Calculated properties

NiPtO4 in P2/c | r2SCAN+rVV10 | calculated density: 8.29 g cm⁻³ | cohesive energy of the solid: 4.48 eV atom⁻¹